GaW2Si3 [#99] by PET-OMat-S (machine-learned potential) → heat of formation -0.20 eV atom⁻¹
Li2CaSrP2 [#164] by GGA-PBEsol → heat of formation -1.02 eV atom⁻¹